| crystal | space group | system | theory | calculated band gap [eV] |
|---|---|---|---|---|
| C₃H₃BrN₂S₃ | P2₁/m, no. 11 | - | LC-ωPBE | 7.26 |
| In3GaTe4 | P3m1 | - | PBEsol+D3(BJ) | 0.15 |
| AuCl₃ | P2₁/c, no. 14 | shear strain of +3% between the [001] and [010] directions | evGW@r²SCAN | 3.92 |
| NbReSTe₃ | P3m1, no. 156 | - | optPBE-vdW | 0.00 |